Simulation summary

Compound; System; Method; Remark; Energy relative to the bulk rutile (P42/mnm) phase and free HF and H2O at 0 K [meV per cation]
6-cation-layer rutile (P42/mnm) TiO₂(100) slab in vacuum; 2×2 cell, with 3 × (O replaced by 2 F) on each face per 54 Å² cell; LDA on r²SCAN+rVV10 geometries; "not checked against measurements; these methods wrongly put other TiO2 phases below rutile"; -96.1